Calculated properties

α-In2Se3-prototype monolayer GaInSe2Te (top to bottom Se-In-Te-Ga-Se), polar phase with the 4-coordinated metal on the bottom, coherent switching at fixed cell from the state with the 4-fold metal below and 6-fold above, s: path length over all atoms / r²SCAN+rVV10 (remark: not checked against measurements; rough, as the gap is nearly or fully closed) / Δz of the middle anion above the metals' average at s = 4.59 Å: -0.49 Å